First-principles data

compound  space group  case  theory  remark  result
Ni2GeSi  P21  -2.4% biaxial strain in the (001) plane  DFT-PBEsol  -  longest Ni bond length in the first coordination shell 3.008 Å; (001) out-of-plane strain 4.151 %
Ni2CoHf2Si4  Imm2, no. 44  under 12 GPa pressure  DFT-PBE  -  longest Ni bond length in the first coordination shell 2.769 Å; volumetric strain -11.95 %
Ni6CoMn  Pmm2, no. 25  [010] axis strained uniaxially by -1%  DFT-PBEsol  -  longest Ni bond length in the first coordination shell 2.524 Å; mean transverse normal strain 0.290 %
Sn2Ni2CuAg3  Pm, no. 6  +1% isotropic strain within the (001) plane  DFT-PBEsol  -  longest Ni bond length in the first coordination shell 3.068 Å; (001) out-of-plane strain -1.327 %
BiGaNi6  Pmm2, no. 25  +3% isotropic strain within the (010) plane  DFT-PBE  -  longest Ni bond length in the first coordination shell 2.887 Å; (010) out-of-plane strain -2.697 %
NiTiSi2  Pmn2_1, no. 31  +0.8% isotropic strain within the (001) plane  DFT-PBEsol  -  longest Ni bond length in the first coordination shell 2.525 Å; (001) out-of-plane strain -0.522 %
Ni3CoSi4  Pm, no. 6  +1% isotropic strain within the (100) plane  DFT-PBEsol  -  longest Ni bond length in the first coordination shell 2.724 Å; (100) out-of-plane strain -1.047 %
NiCo2Si6  Immm, no. 71  [001] axis strained uniaxially by +1%  DFT-PBEsol  -  longest Ni bond length in the first coordination shell 2.338 Å; mean transverse normal strain -0.289 %
delta-Ni2Si  -  -  DFT-PBEsol  -  longest Ni bond length in the first coordination shell 2.678 Å
NiZrSi2  Pmn2_1, no. 31  -1.5% isotropic strain within the (010) plane  DFT-PBEsol  -  longest Ni bond length in the first coordination shell 2.591 Å; (010) out-of-plane strain 1.667 %
NiCo2B  Pnma  +0.75% biaxial strain in the (001) plane  DFT-PBEsol  -  longest Ni bond length in the first coordination shell 2.035 Å; (001) out-of-plane strain -0.823 %
Ni3Sb2PCl  C2, no. 5  [001] axis strained uniaxially by -2%  DFT-PBEsol  -  longest Ni bond length in the first coordination shell 2.309 Å; mean transverse normal strain 0.727 %
NiRuGe2  Pmn2_1, no. 31  under 15 GPa pressure  DFT-r2SCAN  -  longest Ni bond length in the first coordination shell 2.519 Å; volumetric strain -6.966 %
NiPdLa4O8  C2/m, no. 12  under 3 GPa pressure  DFT-PBE  not the ground state  longest Ni bond length in the first coordination shell 2.184 Å; volumetric strain -4.010 %
Ni3Ag3Sn2  Pm  +1.2% biaxial strain in the (001) plane  DFT-PBE  -  longest Ni bond length in the first coordination shell 3.104 Å; (001) out-of-plane strain -1.232 %
Ni3Pt  Pmmm, no. 47  [010] axis strained uniaxially by +1.6%  DFT-PBEsol  -  longest Ni bond length in the first coordination shell 2.669 Å; mean transverse normal strain -0.547 %
Ni6Pd2Ge7Si  Pm, no. 6  +0.5% isotropic strain within the (001) plane  DFT-r2SCAN  -  longest Ni bond length in the first coordination shell 2.913 Å; (001) out-of-plane strain -0.515 %
Ni2CoFe3  C2/m, no. 12  +2% isotropic strain within the (001) plane  DFT-PBE  -  longest Ni bond length in the first coordination shell 2.569 Å; (001) out-of-plane strain -2.391 %
Ni2Cu3Al  Pm  +2.4% biaxial strain in the (001) plane  DFT-PBE  -  longest Ni bond length in the first coordination shell 2.689 Å; (001) out-of-plane strain -1.687 %
PdNiGeSi  Pmc21  -1% biaxial strain in the (001) plane  DFT-PBE  -  longest Ni bond length in the first coordination shell 2.473 Å; (001) out-of-plane strain 1.089 %
NiPtSi2  Pmn2_1, no. 31  [010] axis strained uniaxially by +1.5%  DFT-PBEsol  -  longest Ni bond length in the first coordination shell 2.827 Å; mean transverse normal strain -0.499 %
Ni4GeSi3  Amm2, no. 38  -0.75% isotropic strain within the (001) plane  DFT-r2SCAN  -  longest Ni bond length in the first coordination shell 2.946 Å; (001) out-of-plane strain 0.467 %
Ni7CoSiGe7  Cm, no. 8  +1.5% isotropic strain within the (100) plane  DFT-PBEsol  -  longest Ni bond length in the first coordination shell 2.887 Å; (100) out-of-plane strain -1.633 %
PdNi3SiGe3  Pm  +2.4% uniaxial strain along [100]  DFT (LDA)  -  longest Ni bond length in the first coordination shell 2.872 Å; mean transverse normal strain -0.895 %
AuNi4Co2Fe  Pmm2, no. 25  +1% isotropic strain within the (100) plane  DFT-PBEsol  -  longest Ni bond length in the first coordination shell 2.656 Å; (100) out-of-plane strain -1.194 %
Ni3PtSiGe3  Pm, no. 6  -1.6% isotropic strain within the (001) plane  DFT-PBEsol  -  longest Ni bond length in the first coordination shell 2.912 Å; (001) out-of-plane strain 1.805 %
Ni4B3  C2/c, no. 15  +2% isotropic strain within the (001) plane  DFT (LDA)  -  longest Ni bond length in the first coordination shell 2.236 Å; (001) out-of-plane strain -1.901 %
NiCo3C2  Pm, no. 6  -1.2% isotropic strain within the (001) plane  DFT-PBEsol  -  longest Ni bond length in the first coordination shell 1.916 Å; (001) out-of-plane strain 1.488 %
Ni2Fe2O  Cmmm, no. 65  [001] axis strained uniaxially by -1.5%  DFT-PBEsol  -  longest Ni bond length in the first coordination shell 1.914 Å; mean transverse normal strain 0.393 %
Ni2Cl3Br  C2/m, no. 12  +2% isotropic strain within the (001) plane  rev-vdW-DF2  -  longest Ni bond length in the first coordination shell 2.524 Å; (001) out-of-plane strain -1.444 %
NiCoGe2  Pmc2_1, no. 26  -2% isotropic strain within the (100) plane  DFT-PBE  -  longest Ni bond length in the first coordination shell 2.888 Å; (100) out-of-plane strain 2.760 %
NiIrPt2Si4  Pm, no. 6  [001] axis strained uniaxially by +1.5%  DFT-PBE  -  longest Ni bond length in the first coordination shell 2.938 Å; mean transverse normal strain -0.486 %